Calculated properties

| formula | symmetry | case | functional | remark | result |
|---|---|---|---|---|---|
| SrCu<sub>2</sub>SiS<sub>4</sub> | I-42m, #121 | - | r2SCAN | doubtful | mean electron effective mass 0.51 electron masses |
| Sr<sub>3</sub>MoO<sub>6</sub> (strontium molybdenum oxide) | R-3, #148 | - | RS-DDH | - | theoretical widest gap near the Fermi level 4.862 eV; theoretical gap between filled and empty levels 4.862 eV |
| In<sub>7</sub>GaP<sub>7</sub>As | Pm, #6 | Si<sub>P</sub> (site 5 of 7), site fraction 1/14 | r2SCAN | - | lattice constant a 7.222 Å; lattice constant b 4.117 Å; lattice constant c 13.71 Å; mean distance from the doped site to its 4 nearest neighbours 2.549 Å; change in volume per atom 0.432 % |
| magnesium cyanamide (MgCN<sub>2</sub>) | R-3m, #166 | - | HSE06 | - | theoretical smallest direct gap 5.920 eV |
| TiBr<sub>2</sub>I | Ama2, #40 | - | r2SCAN+D3(BJ) | - | volume 30.8 Å³ per atom |
| NaLuO<sub>2</sub> (sodium lutetium oxide) | R-3m, #166 | (10-10) surface plane, 3.8 Å thick film | r2SCAN+rVV10 | - | electron affinity 2.65 eV |
| intermetallic Sc<sub>4</sub>IrZn<sub>3</sub> | P4/mmm, #123 | Ta<sub>Sc</sub>, site fraction 1/16 | PET-OMAD-S (machine-learned potential) | - | substitution energy 1.28 eV |
| intermetallic YRhPdIn | F-43m, #216 | - | HSE06 | - | density of states within about 0.2 eV of the Fermi level 0.552 states/eV per atom; mean Fermi velocity 5.961 10⁵ m/s |
| intermetallic CaAgZn<sub>4</sub> | F-43m, #216 | Ca<sub>Ag</sub><sup>0</sup>, 24-atom simulation cell, with respect to the elemental phases | r2SCAN-L | doubtful: it includes the strain energy of another functional's geometry | formation energy -0.43 eV |
| CaMgF4 | - | (001) film, about 8 Å thick (on the ordered crystal's own axes) | PBEsol | - | ionization potential 7.53 eV |
| intermetallic ScZr<sub>2</sub>Zn<sub>3</sub> | P4/mmm, #123 | - | PBEsol | - | density of states within about 0.4 eV of the Fermi level 0.769 states/eV per atom |
| Mg<sub>2</sub>Zn<sub>3</sub>STe<sub>4</sub> | R3m, #160 | (11-20) surface plane, 8.6 Å thick film | LDA | - | surface energy 0.47 J/m² |